DFT results

vdW-DF-cx run on tetragonal ordered AlAs0.5P0.5 [#115] finished: ΔE_mix vs. F-43m AlAs and F-43m AlP = 7.372 meV per atom